First-principles data

initially bare Ge(100), with buckled dimers (p(2×2)), then modified (added HBr: 1.6 per nm²), recoil ejection of Br from the surface, kick along the outward normal to the Br atom, which has 1 Br-Ge bond to the surface and is outermost, 1.28 nm² cell at 0 K, one trajectory after a recoil of 3.871 eV / r²SCAN molecular dynamics / magnetic moment from the spin density inside the Br's atomic spheres at a simulation time of 18.39 fs 0.00 μ_B / magnetic moment from the spin density inside the Br's atomic spheres at a simulation time of 38.19 fs 0.00 μ_B / magnetic moment from the spin density inside the Br's atomic spheres at a simulation time of 62.39 fs 0.00 μ_B / magnetic moment from the spin density inside the Br's atomic spheres at a simulation time of 90.99 fs 0.30 μ_B / magnetic moment from the spin density inside the Br's atomic spheres at a simulation time of 128.39 fs 0.42 μ_B